compound & space group & system & functional & result \\
\hline
Ga$_2$Te$_2$S & - & two-dimensional structure & GGA-PBE & work function Φ 5.04 eV \\
GeBi$_3$SbTe$_7$ & P3m1 & - & r2SCAN+rVV10 & lattice constant a 4.337 Å; c lattice constant 24.32 Å; density ρ 7.186 g/cc; average nearest-neighbour interatomic distance 3.041 Å \\
ordered SrHf$_{0.5}$Zr$_{0.5}$O$_3$ & Fm$\bar{3}$m & - & r2SCAN+rVV10 & electron effective mass 0.50 m0 \\
tungsten mononitride (WN) & P6$_3$mc & (0001) biaxial strain, ε = +1% & GGA-PBEsol & calculated band gap 0.00 eV \\
HfWN2 & P-6m2 & +6.75% shear strain between [0001] and [11-20] & GGA-PBE & average nearest-neighbour interatomic distance 2.161 Å; shortest Hf–X distance (X in the first shell) 2.269 Å; longest Hf–neighbour distance in the first coordination sphere 2.455 Å \\
ordered Zr$_{0.5}$Ti$_{0.5}$N & P$\bar{6}$m2 & - & GGA-PBE & density of states within about 0.2 eV of the Fermi energy 0.288 states/eV per atom \\
Ga$_2$AlBP$_4$ & P3m1 & - & GGA-PBEsol & average volume per atom 18.0 Å^3/atom \\
RuCuAl$_2$ & Cmme & - & MACE-MPA-0 (machine-learned potential) & average volume per atom 13.5 Å^3/atom \\